{"compound": "hexagonal BeO(10-10)/cubic SrO(100) interface", "method": "r2SCAN+rVV10 with HSE06 band edges", "VBM of BeO relative to SrO [eV]": -1.36, "CBM of BeO relative to SrO [eV]": 3.46}
{"compound": "Fm-3m LiCl(100) on Aea2 Si2CN4(100)", "method": "r2SCAN+rVV10 with HSE06 band edges", "VBM of LiCl relative to Si2CN4 [eV]": -1.32, "CBM of LiCl relative to Si2CN4 [eV]": 0.808}
{"compound": "cubic SrF2(111)/tetragonal SrO2(001) interface", "method": "r2SCAN+rVV10 with HSE06 band edges", "VBM of SrF2 relative to SrO2 [eV]": -3.38, "CBM of SrF2 relative to SrO2 [eV]": 0.986}
{"compound": "rhombohedral TlBiS2(0001)/orthorhombic BiF3(101) interface", "method": "r2SCAN+rVV10 with HSE06 band edges", "VBM of TlBiS2 relative to BiF3 [eV]": 4.38}
{"compound": "orthorhombic In4Se3(010)/cubic GaAs(100) interface", "method": "r2SCAN+rVV10 with HSE06 band edges", "VBM of In4Se3 relative to GaAs [eV]": 0.701, "CBM of In4Se3 relative to GaAs [eV]": 0.0183}
{"compound": "rutile CoF2(110)/orthorhombic TcP3(100) interface", "method": "r2SCAN+rVV10 with HSE06 band edges", "VBM of CoF2 relative to TcP3 [eV]": -1.38, "CBM of CoF2 relative to TcP3 [eV]": 2.63}
{"compound": "chalcopyrite CuBS2(101)/cubic MgS(100) interface", "method": "r2SCAN+rVV10 with HSE06 band edges", "VBM of CuBS2 relative to MgS [eV]": 1.24, "CBM of CuBS2 relative to MgS [eV]": 0.146}
{"compound": "monoclinic In2Ge2O7(010)/monoclinic BiVO4(11-1) interface", "method": "r2SCAN+rVV10 with HSE06 band edges", "VBM of In2Ge2O7 relative to BiVO4 [eV]": -1.39, "CBM of In2Ge2O7 relative to BiVO4 [eV]": -0.651}
{"compound": "trigonal Sm2O2S(01-11)/orthorhombic SrNb6O16(010) interface", "method": "r2SCAN+rVV10 with HSE06 band edges", "remark": "4f levels left out", "VBM of Sm2O2S relative to SrNb6O16 [eV]": 1.56, "CBM of Sm2O2S relative to SrNb6O16 [eV]": 2.35}
{"compound": "Fd-3m Si(100) on Ibam SiS2(110)", "method": "r2SCAN+rVV10 with HSE06 band edges", "VBM of Si relative to SiS2 [eV]": 1.75, "CBM of Si relative to SiS2 [eV]": -1.01}
{"compound": "orthorhombic SrV2O6(100)/trigonal MgI2(0001) interface", "method": "r2SCAN+rVV10 with HSE06 band edges", "VBM of SrV2O6 relative to MgI2 [eV]": -3.30, "CBM of SrV2O6 relative to MgI2 [eV]": -3.24}
{"compound": "trigonal BaMg2Sb2(0001)/orthorhombic Si2CN4(100) interface", "method": "r2SCAN+rVV10 with HSE06 band edges", "VBM of BaMg2Sb2 relative to Si2CN4 [eV]": 2.27, "CBM of BaMg2Sb2 relative to Si2CN4 [eV]": -2.33}
{"compound": "monoclinic HfZrO4(001) [ferroelectric hafnia (100)]/rhombohedral CdCN2(01-12) interface, fit 2", "method": "r2SCAN+rVV10 with HSE06 band edges", "VBM of HfZrO4 relative to CdCN2 [eV]": -2.55, "CBM of HfZrO4 relative to CdCN2 [eV]": -0.431}
{"compound": "P-43m Cu3NbSe4(100) on Pnma Nd2S3(100)", "method": "r2SCAN+rVV10 with HSE06 band edges", "remark": "4f levels left out", "VBM of Cu3NbSe4 relative to Nd2S3 [eV]": 0.904, "CBM of Cu3NbSe4 relative to Nd2S3 [eV]": 1.62}
{"compound": "P63/mmc BN(0001) on R-3m Bi2Te2Se(0001)", "method": "r2SCAN+rVV10 with HSE06 band edges", "VBM of BN relative to Bi2Te2Se [eV]": -1.38, "CBM of BN relative to Bi2Te2Se [eV]": 3.84}
{"compound": "trigonal Ge2Sb2Te5(0001)/rhombohedral Al4C3(0001) interface", "method": "r2SCAN+rVV10 with HSE06 band edges", "VBM of Ge2Sb2Te5 relative to Al4C3 [eV]": 0.338, "CBM of Ge2Sb2Te5 relative to Al4C3 [eV]": -1.47}